DFT results

| Formula | Symmetry | Case | Method | Remark | VBM depth below vacuum [eV] |
|---|---|---|---|---|---|
| ordered W$_{0.2}$Mo$_{0.8}$S$_{0.8}$Se$_{1.2}$ | Cm, monoclinic | sheet, 1 layer | rVV10 | doubtful | 5.76 |
| YHBrI | - | $\mathrm{V_{H}}$ (q = 0) in a sheet, 36-atom cell | vdW-DF2 | doubtful | 4.36 |